First-principles data

delafossite PdCoO2 in R-3m (+0.5% [0001] uniaxial strain) was studied in PBEsol+DMFT, where its largest lasting moment of a d shell in the paramagnet equals 0.058 μB, its largest instantaneous moment of a d shell equals 1.033 μB and its mass enhancement of the quasiparticles equals 1.233. Within rVV10, ordered GeS1.5Se0.5 in Pm (-2% isotropic strain within the (100) plane) is found to have an energy relative to the unstrained cell of 8.643 meV/atom and a mean in-plane stress, positive in tension of -3.297 GPa. Within DD-r2SCANH, Cs1 Te2 Y1 in P63/mmc (constrained to the CsLaTe2 lattice) is found to have a computed band gap of 2.79 eV. Ga2Se2S in Cm was studied in r2SCAN+rVV10, where its computed band gap equals 1.34 eV. HfTa2Nb3C6 in P4mm was studied in r2SCAN, where its density of states within about 0.4 eV of the Fermi level equals 0.324 states/eV per atom. Within HSE12s, corundum-type vanadium(III) oxide is found to have a largest spin moment on one atom of 1.687 μB. When it is measured, the ordered moment is 1.2 μB (for V). Co4 Hf1 Nb1 Si4 in Cmmm (+2.4% [100] uniaxial strain) was studied in PBEsol (remark: without LO-TO splitting), where its highest zone-center phonon frequency equals 544 cm⁻¹. Within r2SCAN, alpha-cadmium sulphate (under 2 GPa) is found to have a longest distance from S to its first shell of neighbours of 1.479 Å and a change in volume of -2.641 %. A15 V3Pd in Pm-3n was studied in vdW-DF-C09, where its density of states within about 0.2 eV of the Fermi level equals 1.599 states/eV per atom. B1 Hf3 P2 Ru3 in P-62m was studied in PET-OMat-S (machine-learned potential), where its lowest optical phonon at the zone centre (negative if imaginary) equals 97.79 cm⁻¹. C4 Hf3 Mo1 in Pm-3m was studied in PET-OMAD-S (machine-learned potential), where its bulk modulus equals 247 GPa. Within SevenNet-0 (machine-learned potential), Hf2Rh2AsP in P-4m2 (remark: without LO-TO splitting) is found to have a highest zone-center phonon frequency of 205 cm⁻¹.